DFT results

1. Zr2MoGe6 (C222), (001) surface, 20.6 Å film: r²SCAN avg. NN distance rNN 2.680 Å, slab thickness d between the centres of the outermost atoms 18.44 Å, minimum interatomic distance 2.621 Å